Computed values

1. strontium metaantimonate (C2/m): vdW-DF2 electron effective mass 0.32 electron masses
2. Lu₆TeO₁₂ (R3̄): r2SCAN+D3(BJ) electron effective mass 0.65 electron masses
3. cadmium metaniobate (Amm2): SCAN electron effective mass 1.20 electron masses
4. KPb2C2O6F (P63/mmc), sheet, 1 layer: r2SCAN+rVV10 electron effective mass 1.47 electron masses
5. InAl₂NP₂ (I4̄m2): hybrid DFT (HSE06) electron effective mass 0.14 electron masses
6. MgCd2ZnTe3S (Cm): DFT-LDA electron effective mass 0.10 electron masses
7. CaY₂O₄ (Cmcm): DFT (r2SCAN) electron effective mass 0.80 electron masses
8. BaBi2F12 (P-1): r2SCAN+D4 electron effective mass 0.96 electron masses